Computed values

third transition state in the aqueous cleavage of the Hf-O bond of Hf(OH)3-OY(OH)2(H2O) (a cluster model of doped or mixed HfO2) by H3PO4, 3 further explicit waters, etchant at 1 mol/L, a path on which the metal first binds the new group; at this point: Hf-O breaks by B3LYP-D4/C-PCM => Hf–O_LG distance (LG: leaving group) 2.734 Å, abs(ν_imag) 179 cm⁻¹